{"compound": "(001)Si/SiO2 structure at 1.5% equibiaxial compressive strain", "system": "O atom (bonded to 2 Si at 1.61 to 1.63 Å with an angle of 166°; 1.6 Å from the defect's centre; 0.4 Å into the amorphous SiO2 from the interface) at a Si dangling bond (backed by two Si and one O) (charge 0; spin moment 1 μB; 0.8 Å into the Si from the interface) in a stack", "method": "r²SCAN ΔSCF on HSE06 geometries", "remark": "atoms' shifts narrowly missed their lab check; one small model of the interface; the mean of any spin-split line", "O 1s BE shift vs. the same atom without the defect [eV]": -0.01}
{"compound": "HfO2(-111) (monoclinic, hydroxylated, terminal OH 2.3/nm², bridging OH 2.3/nm²)", "system": "band of the antisymmetric Hf-O stretch of O bonded to three Hf (mixed with the skeletal bend at Hf bonded to Br and six O; one mode per cell) at the reacting site after the step O-H* + HfBr4 → O-HfBr3* + HBr, computational cell 1.3 nm² in area", "method": "GGA-PBEsol", "remark": "such values missed their lab check in r2SCAN+rVV10; the product may have lower forms", "vibrational frequency in the harmonic approximation [1/cm]": 651}
{"compound": "wurtzite ZnO", "space_group": "P63mc", "system": "vacancy of O next to interstitial H, net spin 1 μB at charge +2 and 0 μB at charge +1, in a metastable form at charge +1", "method": "HSE06 + one-dimensional multiphonon theory", "remark": "one charge is never the lowest (negative U); the pair isn't bound at some charges; near or past the s-wave limit, so it only shows fast capture; such values missed their lab check badly, and real capture can be far faster", "direct nonradiative multiphonon electron capture cross section at T = 300 K, initial charge state +2 [cm²]": 2.8e-13, "direct nonradiative multiphonon electron capture cross section at T = 150 K, initial charge state +2 [cm²]": 1.7e-13, "direct nonradiative multiphonon electron capture cross section at T = 450 K, initial charge state +2 [cm²]": 4e-13, "direct multiphonon electron capture coefficient at 300 K for the defect in charge state +2 [cm³/s]": 6.6e-06, "apparent activation energy for thermally activated electron capture, from σn(T) near 300 K, capture at charge +2 [eV]": 0.02}
{"compound": "wurtzite gallium nitride", "system": "Sn at the Ga position paired with O at the N position, in the q = 0 charge state", "method": "r²SCAN", "remark": "such values missed their lab check, which had only other elements", "initial-state Ga 2p core-level binding-energy shift relative to the perfect crystal, averaged over 2 atoms 2.2 Å from the defect center [eV]": 0.18, "initial-state shift in Ga 2p core-electron binding energy (ΔCEBE) from its perfect-crystal value, for a single atom 2.3 Å from the defect center [eV]": 0.14, "initial-state shift in Ga 2p core-electron binding energy (ΔCEBE) from its perfect-crystal value, for a single atom 3.1 Å from the defect center [eV]": 0.08, "initial-state Ga 2p core-level binding-energy shift relative to the perfect crystal, averaged over 2 atoms 4.1 Å from the defect center [eV]": -0.03, "initial-state shift in Ga 2p core-electron binding energy (ΔCEBE) from its perfect-crystal value, for a single atom 4.2 Å from the defect center [eV]": -0.02}